First-principles data

Q: What does HSE06 hybrid DFT give for SnCd3STe3 (P3m1, #156)?
A: The cell volume per atom is 34.0 Å³ per atom.

Task: estimate the r2SCAN meta-GGA result for intermetallic MnSn6 (Cmcm, #63) (at 4 GPa).
Answer: cell volume per atom 23.8 Å³ per atom